First-principles data

With SevenNet-l3i5+D3(BJ) (machine-learned potential), we obtain for Rh2O3(II)-type indium(III) oxide an energy per atom referenced to the Ia-3 structure of 31.26 meV/atom.
With SevenNet-0 (machine-learned potential), we obtain for monoclinic yttria (Y2O3) (space group P21/m, No. 11) an energy per atom referenced to the Ia-3 structure of 88.82 meV/atom.
Calculations on hexagonal lanthana (La2O3) (space group P6/mmm, No. 191) (started as P-62m) with MACE-MPA-0 (machine-learned potential) yield an energy per atom referenced to the Ia-3 structure of 265.2 meV/atom.